DFT results

Within PBEsol, the [11-2]-oriented open step edge on the (111) face of CoSi2 (fluorite structure, unreconstructed, terrace ending in a whole Si-Co-Si layer, one layer high, from the vicinal (132) surface with terraces 7.5 Å wide, second lowest-energy edge termination in PBEsol at midway chemical potentials, whose least coordinated atom is Si with 5 neighbours, stoichiometric, mean over the Si atoms with 7 neighbours within 2.76 Å) is found to have a displacement Δz from the ideal bulk site along the outward normal of the vicinal surface of -0.04 angstrom and an average change from bulk in the lengths of bonds to neighboring atoms of -1.0 %.
the gas-phase reaction SnF4(NHMe2) → SnF4 + HNMe2 was studied in PBE0-D3(BJ) (remark: not checked against measurements), where its bond dissociation enthalpy, ΔH_298 equals 134.5 kJ mol⁻¹ and its reaction entropy ΔSr (298 K, 1 bar) equals 161 J/(mol K).
GaMe3 adsorbed on amorphous SiO2 with 4.1 OH per nm² (molecular adsorbate, areal density 0.69 nm⁻²) was studied in rev-vdW-DF2//r2SCAN+rVV10 (remark: the same calculation in r2SCAN+rVV10 missed its lab check; one small patch, and a learned potential made the glass; the surface is metastable, as it has a lower form), where its E_ads (negative for stable adsorption) equals -0.57 eV.
Within r2SCAN+rVV10, Hf0.5Zr0.5O2 in the antipolar Pbca structure, dual-substituted on the cation sublattice with 12.5% Al and 12.5% Ta (relaxed lattice parameters and positions (zero stress), one Hf12Zr12Al4Ta4O64 SQS, no configurational averaging) is found to have an effective number of nearest neighbors of Ta of 6.7, an average first-shell bond length of Ta of 2.045 angstrom, an effective number of nearest neighbors of O of 3.3 and an average first-shell bond length of O of 2.095 angstrom.
Within PBE0-D3(BJ), gaseous [GeEt2]2 is found to have an electric dipole moment of 0.01 D, an E_HOMO of -5.14 eV, a calculated ΔE_HOMO-LUMO of 3.63 eV, an E_ZPE of 688.4 kJ mol⁻¹, a S⦵(298 K) of 552 J/(mol K) and a harmonic vibrational frequency of the most intense IR band of 3036 cm⁻¹.
a free-standing Hf0.5Zr0.5O2 slab (parent phase: polar orthorhombic Pca21, orientation: (011), cation layers: 8) (polar c axis, alternating Hf and Zr planes, 1 O per 37 Å² cell on each surface replaced by 2 F apiece, surfaces labeled by the as-cut polarization) was studied in r2SCAN on r2SCAN+rVV10 geometries (remark: not checked against measurements; the film left that phase as it relaxed, and what it became depends on the search), where its surface excess energy per unit area, averaged over the top and bottom surfaces and referenced to the crystal and free HF and H2O at 0 K equals 0.449 J/m2, its total energy referenced to the monoclinic (P21/c) bulk crystal and isolated HF and H2O at T = 0 K equals 185.8 meV per cation and its E_vac(P+ face) − E_vac(P− face) equals -0.05 eV.
the product complex (PC) for CoCl2 + HI → CoClI + HCl (protolysis, gas phase) (quartet PES) was studied in r2SCAN-D4//ωB97X-D3(BJ) (remark: not checked against measurements), where its enthalpy relative to the separated reactants at 298 K equals -52.0 kJ mol⁻¹.
Within rev-vdW-DF2//r2SCAN+rVV10, an inhibitor layer of ethanethiol (bound by EtSH + OH* → C2H5S* + H2O) on amorphous Al2O3 surface bearing 7.2 OH groups per nm² (simulation cell cross-section 1.11 nm²) (remark: r2SCAN+rVV10 missed its lab check on layers' densities and losses; one patch of a glass that a learned potential made; the full layer is unfavourable at 200 °C and 100 Pa; the slab has a lower form) is found to have a saturation coverage, until sites run out or further molecules gain over 0.5 eV less than the first of 4.5 molecules per nm².
Within ωB97M-V//ωB97X-D3(BJ), dissociative electron capture by gaseous IrO2I to give IrO2 + I⁻ (remark: not checked against measurements) is found to have a 0 K thermochemical threshold energy of -0.58 eV.
Within r2SCAN+rVV10, antipolar orthorhombic (Pbca) Hf0.5Zr0.5O2 with La on 6.25% of the cation sites and compensating vacancies on 1.56% of the O sites (clamped to the polar phase's (111) plane at -2% biaxial strain, in its own lowest orientation, one quasi-random Hf15Zr15La2O63 cell) (remark: not checked against measurements) is found to have an energy relative to the polar orthorhombic Pca2_1 film of -7.3 meV per formula unit.
Within r2SCAN+rVV10//rev-vdW-DF2, the elementary step cyclo-C6* → open-chain C6* over Rh(111) (chain-C6: a chain of bare carbon atoms, ring-C6: a ring of bare carbon atoms) (remark: the same calculation in rev-vdW-DF2 missed its lab check; the slab's lower magnetic state isn't used) is found to have an Ea from the adsorbed reactant of 1.17 eV.
4H-SiC (space group P6₃mc) with 1.56% of the C atoms replaced by Al (7.6×10²⁰ cm⁻³) (uncharged dopants in a regular array, each on a hexagonal site next to 4 silicon atoms, r2SCAN lattice as before doping, 3m symmetry at the dopant, SOC ignored) was studied in TASK on r2SCAN geometries (remark: not checked against measurements; another form is close in energy, and other methods may prefer it; one dopant per cell can't show mixed charge states), where its free-carrier-to-dopant ratio n_free/N_dop (carriers in host bands) equals 0.00.
the reaction Ru(Me-amd)* + O* → Ru(CH3NC(CH3)NCH2)* + OH* on Ru(10-11) (Me-amd: N,N'-dimethylacetamidinate) was studied in rev-vdW-DF2, where its transition-state C–H bond length for the bond being broken equals 1.44 angstrom, its length of the forming H-O bond in the transition state equals 1.16 angstrom, its ν‡ (magnitude of the imaginary frequency, fixed slab) equals 1131 cm⁻¹, its q_Bader(ads) at the TS equals -1.04 e and its ZPE correction to Ea,fwd equals -0.13 eV.
Within HSE06, a silicon dangling bond with three silicon neighbors after fluorine addition, close to the interface of HfO2 with Si(001) (0.7 Å above the lower Si(001)/HfO2 interface, in the Si, interface 2) (remark: one site in one model; shallow levels aren't counted; a lower structure may be missing; the passivant also bonds to other atoms) is found to have a thermodynamically stable charge state across the entire band gap of Si of 0.00 e.
the conversion of CH3C(O)OOH and Si(SiH3)3(SiH2OH) to CH3COOH and Si(SiH3)3(OSiH2OH) in an aqueous medium (1 M undissociated species in pure water, implicit solvent only) was studied in ωB97M-V/SMD//B3LYP-D4 (remark: checked against only a few measurements), where its Gibbs free energy of reaction at 25 °C equals -501.6 kJ mol⁻¹ and its electronic energy change of the reaction equals -508.7 kJ mol⁻¹.
Within r2SCAN + Boltzmann transport with electron-phonon scattering, LaIn3 (Pm-3m) (remark: this method missed its lab check on Hall coefficients for a constant mean free path) is found to have a low-field ordinary Hall constant at 295 K (positive if hole-like) of -2.92 ×10⁻¹⁰ m³/C and a 295 K carrier Hall mobility (phonon scattering only) of 16 cm²/(V s).